α-cristobalite SiO2(101) with 4.9 single silanols per nm², reaction O-AlEt2* + N2H4 → O-AlEt(NHNH2)* + C2H6 (co-reactant's ligand exchange; following O-H* + AlEt3 → O-AlEt2* + C2H6; the grafted Al is bonded to one O and one OH of the surface), 1.63 nm² cell | rev-vdW-DF2//r2SCAN+rVV10 (remark: not checked against measurements) | reaction energy (from the separated reactants to the separated products) -0.63 eV | reaction energy (from the separated reactants to the separated products, at the best site found) -1.57 eV | reaction energy (from the separated reactants to the adsorbed products, before desorption) -0.88 eV | desorption energy of the gaseous product 0.25 eV
hydroxylated α-Al2O3(0001) (15.3 bridging OH/nm²), ordered monolayer of the aminosilane C10H12F5NSi (O-H* + R-SiMe2(NMe2) → O-SiMe2R* + HNMe2, R = pentafluorophenyl), 2.04 × 10¹⁴ molecules/cm², 2 per cell | rev-vdW-DF2 (remark: this kind of calculation missed its lab check; such tilts were far too large) | mean tilt of the tails from the surface normal 46.5 degrees
amorphous HfO2 with 6.7 OH per nm², surface Hf atom (bonded to 6 O, and to O of the adsorbate; 3.3 Å below the adsorbate-free surface's top heavy atom) beside intact adsorbed Co(CO)3(NO), coverage 0.84 per nm² | r2SCAN ΔSCF on r2SCAN+rVV10 geometries (remark: its lab check passed, but had no case like this; one small patch, and a learned potential made the glass; less sure for a transition metal in a compound) | initial-state part of the Hf 4f7/2 shift (relative to the substrate's own line) 0.21 eV
elemental silicon, complex formed by a vacancy and bismuth on a lattice site, charge 0, spin 1/2, about Cs symmetry, nucleus: Si with 3 Si at 2.34 to 2.36 Å, with the most spin, mean of 2 alike | r2SCAN on HSE06 geometries (remark: the ground state is unsure; may be spin-contaminated) | net spin on the atom (in its Voronoi cell) 0.442 electrons
rocksalt CaO with 4 Ca replaced by Sr in a supercell of 16 formula units, one quasi-random cell, stress-free, space group Fmm2, pseudocubic axes a ≤ b ≤ c | PBEsol (remark: the same calculation in r2SCAN+rVV10 missed its lab check) | soft-mode frequency along a 213 cm-1 | soft-mode frequency along b 213 cm-1 | soft-mode frequency along c 213 cm-1 | soft-mode share of the ionic permittivity along a 0.25 | soft-mode share of the ionic permittivity along b 0.25 | soft-mode share of the ionic permittivity along c 0.63
Rh substituting for one Ir atom 4.6 Å beneath the stepped Ir(211) surface | rev-vdW-DF2 (remark: this method missed its lab check on pure metals) | substitution energy (Rh taken from solid Rh, Ir returned to solid Ir) -0.07 eV